DFT results

LaAuAsO in P4/nmm, tetragonal by HSE06 hybrid DFT → computed energy gap 0.0 eV
KCdTiCl$_{6}$ in C2/c, monoclinic by HSE06 hybrid DFT → computed energy gap 2.8 eV